Computed values

Pr3AsSe2 (Immm); PBEsol; f-electron excitation energy to the unoccupied bands in the Hubbard-I approximation: 4.4 eV